DFT results

AlN(0001) with 3/4 ML NH₂ and 1/4 ML NH₃ on the top-layer Al atoms, (dimethylamino)trimethylsilane adsorbed, 1.00 nm² surface unit cell; optB88-vdW//r2SCAN+rVV10 (remark: not checked against measurements; the polar slab has an unscreened field); molecular adsorption energy (negative if bound) -0.76 eV
Ti solute at the (112̄4)[11̄00] STGB in hcp Ru, taking the place of ruthenium atoms, 3.1 solute atoms per square nanometre; r2SCAN + Landauer transport (remark: this method missed its lab check on pure metals' clean boundaries; may not be converged); specific resistance added to the clean boundary's -0.048 fΩ m²; specific resistance 0.695 fΩ m²; mean electron reflection probability 55.0 %; Landauer conductance per area 0.7919 ×10¹⁵ S/m²
the gas-phase dissociative electron attachment e⁻ + HfCp2Cl2 → HfCpCl2 + Cp⁻; ωB97M-V//ωB97X-D3(BJ) (remark: not checked against measurements); thermochemical threshold energy at 0 K 2.23 eV
methylated amorphous SiO₂ as a model for SiOCH, with 2.8 Si–CH₃ nm⁻² and 1.4 OH nm⁻², reaction Ru(acac)2(CO)2 → Ru(acac)2(CO)* + CO (Ru(acac)2(CO)2 = bis(acetylacetonato)dicarbonylruthenium) at a full inhibitor layer of (dimethylamino)trimethylsilane (bound by SiMe3(NMe2) + H* → SiC3H9* + C2H7N; 0.7 per nm²), 1.45 nm² surface unit cell; r2SCAN+rVV10 (remark: not checked against measurements; one patch of a glass that a learned potential made; the slab may have a lower form); transition-state energy (relative to the separated reactants) 1.29 eV; activation barrier (from the adsorbed state) 2.25 eV; shift of the transition-state energy by the inhibitor (inhibited less uninhibited surface, each at its best site) 0.49 eV; reaction energy (from the separated reactants to the adsorbed products) 1.13 eV; reaction energy (from the separated reactants to the separated products) 1.36 eV